{"formula": "RuPbSr2O6", "sg": "I4/m, tetragonal", "xc": "MACE-MPA-0 (machine-learned potential)", "energy of formation [eV/atom]": -1.88}